First-principles data

crystal, space group, theory, calculated E_LUMO − E_HOMO [eV]
Cs4AsI, "R-3m, No. 166", AM05, 0.026